First-principles data

| compound | symmetry | case | functional | remark | result |
|---|---|---|---|---|---|
| 4H-SiC | P6_3mc, No. 186 | Sc incorporated on the C sublattice (Sc_C), on the 2b site with 4 Si neighbours at a mean 1.88 Å | DD-RSH-CAM | - | distance from the Sc atom to its nearest neighbour, C (charge +4) 2.16 Å; displacement of the Sc atom from the lattice site (charge +4) 1.54 Å; distance from the Sc atom to its nearest neighbour, C (charge +3) 2.17 Å; displacement of the Sc atom from the lattice site (charge +3) 1.54 Å; distance from the Sc atom to its nearest neighbour, C (charge +2) 2.18 Å; displacement of the Sc atom from the lattice site (charge +2) 1.54 Å |
| rutile-phase TiO2 containing 1 La in place of Ti and 1 F in place of O per 8 formula units | - | lowest arrangement found, stress-free, space group P1, the ideal rutile cell's axes a ≤ b | PBEsol on r²SCAN+rVV10 geometries | not checked against measurements; the rutile cell is partly reconstructed | mean Born effective charge of Ti along a 5.18 e; mean Born effective charge of Ti along b 5.17 e; mean Born effective charge of Ti along c 6.29 e; mean Born effective charge of La along a 4.32 e; mean Born effective charge of La along b 4.13 e; mean Born effective charge of La along c 5.03 e |